crystal & symmetry & case & theory & remark & result \\
\hline
Ca$_2$Cu$_9$Y & C2/m & neutral Ca vacancy, 36-atom host supercell & HSE & - & density of states within about 0.4 eV of the Fermi level 0.340 states/eV per atom \\
AuInSn & F-43m & - & WC & doubtful & density of states within about 0.4 eV of the Fermi level 0.343 states/eV per atom \\
MoSi2-type Ti2Pd & I4/mmm & Pt substituting for Pd, 11.1% Pt & r²SCAN & - & density of states within about 0.4 eV of the Fermi level 0.683 states/eV per atom \\
Al$_2$MnTi & P4/mmm & neutral Ti vacancy, 32-atom host supercell & GGA-PBEsol & - & density of states within about 0.4 eV of the Fermi level 0.768 states/eV per atom; spin polarisation near the Fermi level -15.73 %; largest spin moment on one atom 2.354 μB \\
O$_8$Ti$_3$W & Immm & neutral Ti vacancy (site 2 of 2), 36-atom host supercell & HSE & - & density of states within about 0.4 eV of the Fermi level 0.104 states/eV per atom; spin polarisation near the Fermi level 58.77 %; net spin moment of the cell 2 μB; largest spin moment on one atom 0.349 μB \\
hP12-tungsten diboride & P6$_3$/mmc & Sn incorporated on the W sublattice, 1/16 substitution & r²SCAN & - & density of states within about 0.4 eV of the Fermi level 0.274 states/eV per atom \\
Hf$_4$MgN$_5$ & I4/m & - & r²SCAN & - & density of states within about 0.4 eV of the Fermi level 0.196 states/eV per atom \\
Nb$_2$Pd$_9$Zn & P4/mmm & neutral Pd vacancy (site 2 of 4), 24-atom host supercell & HSE & doubtful: the average over energy may be far from the value at the Fermi level itself, and can even change the other way & density of states within about 0.4 eV of the Fermi level 0.376 states/eV per atom \\